At the r²SCAN ΔSCF level, an O atom (neighbours Ga at 1.92 Å (which has 3 O), Zn at 1.93 Å (3 O), Zn at 1.94 Å (4 O), Zn at 2.08 Å (4 O); 2.83 Å from the defect) at an O vacancy (charge 0; the missing O was bonded to 2 Ga and 1 Zn; nearest metals Ga at 1.5 Å, Ga at 1.6 Å, Zn at 1.9 Å, Zn at 3.1 Å and Ga at 3.7 Å) in amorphous InGaZnO4 of low density (5.24 g/cm³) (remark: not checked against measurements; a learned potential made the glass) shows an O 1s binding energy relative to the average for oxygen in the defect-free film of 0.91 eV.
At the ωB97M-V//ωB97X-D3(BJ) level, the gas-phase dissociation NHEt → CH2=NH + CH3 (parent molecule: ethylaminyl radical) (remark: not checked against measurements) shows a bond cleavage energy at 0 K of 0.91 eV.
At the LDA level, a 5-layer stack of MoS2 in AbA BcB AbA CaC AcA stacking (sites lettered from the bottom, anions in capitals) (remark: not checked against measurements; the LDA lacks long-range dispersion) shows an interlayer binding energy per van der Waals gap of 12.66 meV Å⁻².
According to transition-state theory on rev-vdW-DF2//r²SCAN+rVV10, the reaction O-H* + MoCl5 → O-MoCl4* + HCl at a full inhibitor layer of benzotriazole (bound by benzotriazole + OH* → C6H4N3* + H2O; 2.1 per nm²), less one molecule per cell, on a-SiO2 slab with 4.1 surface OH per nm² (surface cell area 1.45 nm², p = 10 Pa) (remark: not checked against measurements; one patch of a glass that a learned potential made; the reference layer relaxed to a lower form; the slab has a lower form; with estimated vibrations) has a log10 of the net rate per site in s⁻¹ at 250 °C, ignoring competing reactions of 0.3, a log10 of the net rate per site in s⁻¹ at 400 °C, ignoring competing reactions of 0.0 and a log10 of the net rate per site in s⁻¹ at 550 °C, ignoring competing reactions of -0.1.
According to HSE06, interstitial H near the interface of amorphous ZrO2 on amorphous Al2O3 (2.7 Å into the amorphous Al2O3 from interface 1, bonded to 1 O at charge +1, bonded to 1 Al at charge -1) (remark: one site in one model) has a total spin moment in charge state 0 of 1 μB, an IAO-based partial atomic charge on H at total charge 0 of 0.06 e and a peak single-atom spin from Hirshfeld population analysis, on H, in the 0 charge state of 0.48 μB.
At the rev-vdW-DF2 level, the reaction SiCH2CHCH2* → CH2CHCH2* + Si* on Si-terminated NiSi2(111) shows a C–Si distance in the transition state, breaking bond of 2.04 Å, an absolute value of the transition-state imaginary frequency, frozen slab of 17 cm^-1, a total net Bader charge of the adsorbed species in the TS geometry of -0.22 e and a ZPE correction to the forward barrier of -0.04 eV.
At the HSE06+rVV10 on r²SCAN+rVV10 geometries level, one In atom on suspended single-layer 1H-WSe2 containing one W vacancy (remark: not checked against measurements; a trap on the path costs more to leave; from below, a trap on the path costs more to leave; leaving the opening costs more) shows an energy barrier for penetration through the sheet from above, measured from the landing site of 0.08 eV and a permeation barrier through the sheet from the lower side, relative to the adsorption site where the atom lands of 0.08 eV.
According to LDA, lutetium-doped wurtzite AlN (8.33% of cation sites) (fully relaxed, single Al44Lu4N48 SQS) has a longitudinal acoustic velocity along c (open circuit) of 9.21 km s⁻¹.